Calculated properties

Calculations on rhombohedral Al2Ga4N3AsP2 (space group R3) ((0001) biaxial strain, ε = +1.6%) with r²SCAN yield an out-of-plane strain normal to (0001) of -0.734 %.